Simulation summary

Compound  Space group  Case  Method  Remark  Result
reaction As(O)H(g) → AsO(g) + H(g)  -  -  ωB97M-V//ωB97X-D3(BJ)  not checked against measurements  bond dissociation energy at 0 K 2.48 eV
zinc-blende GaP  F-43m  interstitial Cr  DD-RSH-CAM  a lower state may be missing; this method missed its lab check  lowest stable charge 0.00 e